First-principles data

1. amorphous Ta₂O₅ with 4.7 OH per 100 Å² of surface, reaction O-[C3H9Si]* + Ru(EtCp)2 → O-Ru(EtCp)* + [C3H9Si]EtCp (Ru(EtCp)2 = bis(ethylcyclopentadienyl)ruthenium) at a full inhibitor layer of (dimethylamino)trimethylsilane (bound by SiMe3(NMe2) + H* → SiC3H9* + C2H7N; 3.9 per nm²), less one molecule per cell,, 1.27 nm² cell, gas at 10 Pa: transition-state theory on HSE06-D3(BJ)//r²SCAN+rVV10 (remark: not checked against measurements; a higher saddle may lie on the way; crowded by its periodic images; from a constrained structure, not a true saddle; one patch of a glass that a learned potential made; the slab has a lower form; with estimated vibrations) log10 of the net rate per site in s⁻¹ at 150 °C, ignoring competing reactions -32.9, log10 of the net rate per site in s⁻¹ at 250 °C, ignoring competing reactions -26.4, log10 of the net rate per site in s⁻¹ at 350 °C, ignoring competing reactions -22.4
2. bare (100) face of TiN, reaction Mo(PhEt)2 → C16H19Mo* + H* (by C-H scission, on the surface's metal atoms; Mo(PhEt)2 = bis(ethylbenzene)molybdenum) at a full inhibitor layer of pyridine (bound by pyridine → C5H4N* + ½ H2; 4.5 per nm²), less one molecule per cell,, 1.78 nm² cell, gas at 10 Pa: transition-state theory on optB88-vdW//r²SCAN+rVV10 (remark: not checked against measurements; a structure isn't fully relaxed; an unconfirmed saddle; assumes that the H is carried off; other bonds change too; with estimated vibrations) log10 of the net rate per site in s⁻¹ at 150 °C, ignoring competing reactions -16.1, log10 of the net rate per site in s⁻¹ at 250 °C, ignoring competing reactions -13.4, log10 of the net rate per site in s⁻¹ at 350 °C, ignoring competing reactions -11.5
3. amorphous SiO₂ with 4.1 OH per 100 Å² of surface, reaction O-[C3H9Si]* + AlEt3 → O-AlEt2* + [C3H9Si]Et (AlEt3 = triethylaluminium) at a full inhibitor layer of (dimethylamino)trimethylsilane (bound by SiMe3(NMe2) + H* → SiC3H9* + C2H7N; 2.8 per nm²), 1.45 nm² cell, gas at 10 Pa: transition-state theory on r²SCAN+rVV10 (remark: not checked against measurements; one patch of a glass that a learned potential made; the slab has a lower form; with estimated vibrations) log10 of the net rate per site in s⁻¹ at 150 °C, ignoring competing reactions -18.4, log10 of the net rate per site in s⁻¹ at 250 °C, ignoring competing reactions -15.5, log10 of the net rate per site in s⁻¹ at 350 °C, ignoring competing reactions -13.6
4. clean Cu(111) surface, reaction Mo(MeCp)(CO)2(NO) → Mo(MeCp)(CO)2* + NO* (Mo(MeCp)(CO)2(NO) = dicarbonyl(methylcyclopentadienyl)(nitrosyl)molybdenum), 0.88 nm² cell, gas at 10 Pa: transition-state theory on optB88-vdW//r²SCAN+rVV10 (remark: r2SCAN+rVV10 missed its lab check on sticking probabilities; a structure isn't fully relaxed; the product can fall back, so it assumes a further step that takes 1 s) log10 of the net rate per site in s⁻¹ at 150 °C, ignoring competing reactions -5.9, log10 of the net rate per site in s⁻¹ at 250 °C, ignoring competing reactions -7.5, log10 of the net rate per site in s⁻¹ at 350 °C, ignoring competing reactions -8.7, log10 of the net rate per site in s⁻¹ at 450 °C, ignoring competing reactions -9.4
5. amorphous Al₂O₃ with 7.2 OH per 100 Å² of surface, reaction O-H* + MoCl5 → O-MoCl4* + HCl at a full inhibitor layer of bis(dimethylamino)dimethylsilane (bound by SiMe2(NMe2)2 + H* → SiC4H12N* + C2H7N; 1.8 per nm²), less one molecule per cell,, 1.11 nm² cell, gas at 10 Pa: transition-state theory on rev-vdW-DF2//r²SCAN+rVV10 (remark: not checked against measurements; one patch of a glass that a learned potential made; the slab has a lower form; with estimated vibrations) log10 of the net rate per site in s⁻¹ at 250 °C, ignoring competing reactions 4.1, log10 of the net rate per site in s⁻¹ at 400 °C, ignoring competing reactions 4.1, log10 of the net rate per site in s⁻¹ at 550 °C, ignoring competing reactions 4.0
6. Si₃N₄ (amorphous, 4.3 F and 4.3 NH per nm² of surface), reaction RuO4 → RuO4* (with its Ru=O added across a bond of the surface's Si, which opens), 1.16 nm² cell, gas at 10 Pa: transition-state theory on optB88-vdW//r²SCAN+rVV10 (remark: r2SCAN+rVV10 missed its lab check on sticking probabilities; its edge-sharing tetrahedra may be unusually reactive; one patch of a glass that a learned potential made; the product can fall back, so it assumes a further step that takes 1 s; the slab has a lower form; with estimated vibrations) log10 of the net rate per site in s⁻¹ at 150 °C, ignoring competing reactions -11.5, log10 of the net rate per site in s⁻¹ at 250 °C, ignoring competing reactions -11.8, log10 of the net rate per site in s⁻¹ at 350 °C, ignoring competing reactions -12.1, log10 of the net rate per site in s⁻¹ at 450 °C, ignoring competing reactions -12.2
7. clean Ru(0001) surface, reaction [C6H13S]* + HfCp(NMe2)3 → NMe2* + [C6H13S]Hf(C5H5)(NMe2)2 (HfCp(NMe2)3 = (cyclopentadienyl)tris(dimethylamido)hafnium) at a full inhibitor layer of hexanethiol (bound by HexSH → C6H13S* + ½ H2; 5.7 per nm²), less one molecule per cell,, 1.57 nm² cell, gas at 10 Pa: transition-state theory on optB88-vdW//r²SCAN+rVV10 (remark: not checked against measurements; from a constrained structure, not a true saddle; the final products' energy is unknown; with estimated vibrations) log10 of the net rate per site in s⁻¹ at 150 °C, ignoring competing reactions -69.4, log10 of the net rate per site in s⁻¹ at 250 °C, ignoring competing reactions -57.5, log10 of the net rate per site in s⁻¹ at 350 °C, ignoring competing reactions -49.4
8. hydroxylated monoclinic ZrO₂(1̄11) facet bearing 4.5 bridging OH groups per square nanometer, reaction O-H* + Ru(tmm)(CO)3 → O-Ru(CO)3(tmm·H)* (Ru(tmm)(CO)3 = tricarbonyl(trimethylenemethane)ruthenium) at a full inhibitor layer of aniline (bound by aniline + OH* → C6H6N* + H2O; 2.3 per nm²), 1.33 nm² cell, gas at 10 Pa: transition-state theory on ωB97M-V//r²SCAN+rVV10 (remark: not checked against measurements; from a constrained structure, not a true saddle; the product can fall back, so it assumes a further step that takes 1 s; the true top may be higher; with estimated vibrations) log10 of the net rate per site in s⁻¹ at 150 °C, ignoring competing reactions -15.0, log10 of the net rate per site in s⁻¹ at 250 °C, ignoring competing reactions -14.7, log10 of the net rate per site in s⁻¹ at 350 °C, ignoring competing reactions -14.5
9. bare W(110), reaction Hf(NMe2)4 → Hf(NMe2)3* + NMe2* (Hf(NMe2)4 = tetrakis(dimethylamido)hafnium) at a full inhibitor layer of methanesulfonic acid (bound by MeSO3H → CH3SO3* + ½ H2; 6.1 per nm²), 1.48 nm² cell, gas at 10 Pa: transition-state theory on optB88-vdW//r²SCAN+rVV10 (remark: not checked against measurements; an inhibitor lifts off the surface, over an unknown barrier; from a constrained structure, not a true saddle; includes a rearrangement of the surface; the final products' energy is unknown; the inhibitors move aside, over an unknown barrier; with estimated vibrations) log10 of the net rate per site in s⁻¹ at 150 °C, ignoring competing reactions -43.5, log10 of the net rate per site in s⁻¹ at 250 °C, ignoring competing reactions -36.5, log10 of the net rate per site in s⁻¹ at 350 °C, ignoring competing reactions -31.8
10. amorphous WO₃ with 4.1 OH/nm² (model of the native oxide on W), reaction O-H* + HfCl4 → O-HfCl3* + HCl at a full inhibitor layer of (dimethylamino)trimethylsilane (bound by SiMe3(NMe2) + H* → SiC3H9* + C2H7N; 2.7 per nm²), less one molecule per cell,, 1.46 nm² cell, gas at 10 Pa: transition-state theory on ωB97M-V//r²SCAN+rVV10 (remark: not checked against measurements; from a constrained structure, not a true saddle; one patch of a glass that a learned potential made; with estimated vibrations) log10 of the net rate per site in s⁻¹ at 150 °C, ignoring competing reactions -9.3, log10 of the net rate per site in s⁻¹ at 250 °C, ignoring competing reactions -6.9, log10 of the net rate per site in s⁻¹ at 350 °C, ignoring competing reactions -5.9
11. amorphous TiO₂ with 4.1 OH per 100 Å² of surface, reaction Hf(OiPr)4 → Hf(OiPr)3* + OiPr* (Hf(OiPr)4 = tetraisopropoxohafnium), 1.46 nm² cell, gas at 10 Pa: transition-state theory on optB88-vdW//r²SCAN+rVV10 (remark: r2SCAN+rVV10 missed its lab check on sticking probabilities; a lower path may exist; one patch of a glass that a learned potential made; the product can fall back, so it assumes a further step that takes 1 s) log10 of the net rate per site in s⁻¹ at 150 °C, ignoring competing reactions -4.3, log10 of the net rate per site in s⁻¹ at 250 °C, ignoring competing reactions -3.2, log10 of the net rate per site in s⁻¹ at 350 °C, ignoring competing reactions -2.4, log10 of the net rate per site in s⁻¹ at 450 °C, ignoring competing reactions -1.9
12. Si(100)-(2×1), with one H on each dimer atom, reaction Si-H* + Mo(NMe2)4 → Si-Mo(NMe2)3* + HNMe2 (Mo(NMe2)4 = tetrakis(dimethylamido)molybdenum), 1.18 nm² cell, gas at 10 Pa: transition-state theory on rev-vdW-DF2//r²SCAN+rVV10 (remark: this method missed its lab check on sticking probabilities; a higher saddle may lie on the way; an electron probably moves on adsorption) log10 of the net rate per site in s⁻¹ at 150 °C, ignoring competing reactions -1.9, log10 of the net rate per site in s⁻¹ at 250 °C, ignoring competing reactions -1.8, log10 of the net rate per site in s⁻¹ at 350 °C, ignoring competing reactions -1.6, log10 of the net rate per site in s⁻¹ at 450 °C, ignoring competing reactions -1.5
13. clean Pt(111) surface, reaction [C5H14NSi]* + MoO2Cl2 → Cl* + [C5H14NSi]MoO2Cl* at a full inhibitor layer of (dimethylamino)trimethylsilane (bound by SiMe3(NMe2) → SiC5H14N* + ½ H2; 1.8 per nm²), 1.67 nm² cell, gas at 10 Pa: transition-state theory on rev-vdW-DF2//r²SCAN+rVV10 (remark: not checked against measurements; from a constrained structure, not a true saddle; the product can fall back, so it assumes a further step that takes 1 s; the top may be a constrained point on the way into the layer; with estimated vibrations) log10 of the net rate per site in s⁻¹ at 250 °C, ignoring competing reactions -8.9, log10 of the net rate per site in s⁻¹ at 400 °C, ignoring competing reactions -9.8, log10 of the net rate per site in s⁻¹ at 550 °C, ignoring competing reactions -10.4
14. amorphous HfO₂ with 6.7 OH per 100 Å² of surface, reaction O-H* + HfCp(NMe2)3 → O-Hf(C5H5)(NMe2)2* + HNMe2 (HfCp(NMe2)3 = (cyclopentadienyl)tris(dimethylamido)hafnium) at a full inhibitor layer of butyltrihydroxysilane (bound by Si(nBu)(OH)3 + OH* → SiC4H11O3* + H2O; 4.2 per nm²), less one molecule per cell,, 1.19 nm² cell, gas at 10 Pa: transition-state theory on HSE06-D3(BJ)//r²SCAN+rVV10 (remark: not checked against measurements; a lower path may exist; from a constrained structure, not a true saddle; one patch of a glass that a learned potential made; the final products' energy is unknown; the reference layer relaxed to a lower form; with estimated vibrations) log10 of the net rate per site in s⁻¹ at 150 °C, ignoring competing reactions -53.0, log10 of the net rate per site in s⁻¹ at 250 °C, ignoring competing reactions -44.3, log10 of the net rate per site in s⁻¹ at 350 °C, ignoring competing reactions -38.3
15. bare WC(0001), ending in W, reaction MoCl5 → MoCl4* + Cl* at a full inhibitor layer of aniline (bound by aniline → C6H6N* + ½ H2; 3.4 per nm²), less one molecule per cell,, 0.88 nm² cell, gas at 10 Pa: transition-state theory on optB88-vdW//r²SCAN+rVV10 (remark: not checked against measurements; from a constrained structure, not a true saddle; the product can fall back, so it assumes a further step that takes 1 s; the true top may be higher; with estimated vibrations) log10 of the net rate per site in s⁻¹ at 250 °C, ignoring competing reactions -2.6, log10 of the net rate per site in s⁻¹ at 400 °C, ignoring competing reactions -2.0, log10 of the net rate per site in s⁻¹ at 550 °C, ignoring competing reactions -1.6
16. Cu native-oxide surrogate, Cu₂O(100) with 5.6 bridging OH per square nanometer, reaction O-[C3H9Si]* + MoCl5 → O-MoCl4* + [C3H9Si]Cl at a full inhibitor layer of (dimethylamino)trimethylsilane (bound by SiMe3(NMe2) + H* → SiC3H9* + C2H7N; 2.8 per nm²), 1.43 nm² cell, gas at 10 Pa: transition-state theory on optB88-vdW//r²SCAN+rVV10 (remark: not checked against measurements; an unconfirmed saddle; its electronic state is in doubt; the adsorbed precursor is ionized, so this holds only at about one per cell; with estimated vibrations) log10 of the net rate per site in s⁻¹ at 250 °C, ignoring competing reactions -20.1, log10 of the net rate per site in s⁻¹ at 400 °C, ignoring competing reactions -15.6, log10 of the net rate per site in s⁻¹ at 550 °C, ignoring competing reactions -12.6
17. bare Mo(110), reaction MoO2Cl2 → MoO2Cl* + Cl* at a full inhibitor layer of C6H6 (bound by C6H6 → C6H5* + ½ H2; 2.6 per nm²), less one molecule per cell,, 1.54 nm² cell, gas at 10 Pa: transition-state theory on r²SCAN+rVV10 (remark: not checked against measurements; the product can fall back, so it assumes a further step that takes 1 s; with estimated vibrations) log10 of the net rate per site in s⁻¹ at 250 °C, ignoring competing reactions -1.5, log10 of the net rate per site in s⁻¹ at 400 °C, ignoring competing reactions -1.2, log10 of the net rate per site in s⁻¹ at 550 °C, ignoring competing reactions -1.0
18. OH-terminated disordered RuO₂ layer on Ru(0001) at 3.8 OH/nm², modelling native ruthenium oxide, reaction MoCl5 → MoCl4* + Cl*, 1.57 nm² cell, gas at 10 Pa: transition-state theory on r²SCAN+rVV10 (remark: this method missed its lab check on sticking probabilities; a lower path may exist; includes a change of the surface's moments; includes a rearrangement of the surface; one patch of a glass that a learned potential made; other bonds change too; the product can fall back, so it assumes a further step that takes 1 s) log10 of the net rate per site in s⁻¹ at 150 °C, ignoring competing reactions 0.8, log10 of the net rate per site in s⁻¹ at 250 °C, ignoring competing reactions 0.6, log10 of the net rate per site in s⁻¹ at 350 °C, ignoring competing reactions 0.5, log10 of the net rate per site in s⁻¹ at 450 °C, ignoring competing reactions 0.4